Computed values

crystal & system & functional & remark & result \\
\hline
the reaction Al(CH3CH(CH2)CH3)(EtCp)* → Al(CH3CH(CH2)CH3)* + (EtCp)* on Al/Co-terminated CoAl(110) & - & rev-vdW-DF2 & - & TS Al···C distance (bond cleavage) 3.09 Å; imaginary frequency of the transition state (magnitude, rigid slab) 79 cm-1; net Bader charge of the adsorbate at the transition state -0.07 e; zero-point energy correction to the forward activation energy -0.01 eV \\
clean (111)-oriented platinum surface & one impact of a neutral 14.3 eV Xe atom, impact at 45° to the surface normal on a slab at 0 K, incoming line at perpendicular distances of 0.88 and 1.29 Å from two uppermost Pt atoms, depth positive below the highest host atom and negative above & r2SCAN molecular dynamics & one trajectory, not a mean & kinetic energy of the substrate at t = 295.7 fs 2.33 eV \\
hydrogenated amorphous silicon carbonitride (SiCN:H) with 39% H (modelled as Si36N22C28H54) & reaction Si-H + HCl → Si-Cl + H2 of one molecule with one Si-H bond, at one 1.5 Å bond picked for a low transition state, with the attacked Si bonded to 1 H, 2 N and 1 C, and the leaving H to 1 Si & transition-state theory on r2SCAN+rVV10 & not checked against measurements; the glass is a bond-switching model; may be several orders of magnitude too high; no tunnelling or back reaction & log₁₀ k (k in s⁻¹, from the reactant complex, 25 °C) 9.3; base-10 logarithm of the per-bond reaction rate in s⁻¹ under equilibrium with the gas phase (p = 1 bar, T = 25 °C) -4.1 \\
Ru (0001), bare & reaction SiH2(NEt2)2 → C8H21N2Si* + H* (by C-H scission; SiH2(NEt2)2 = bis(diethylamino)silane), 1.57 nm² of surface per supercell & RPBE//r2SCAN+rVV10 & not checked against measurements; other bonds change too & reaction energy to the adsorbed products, relative to the separated reactants -1.06 eV \\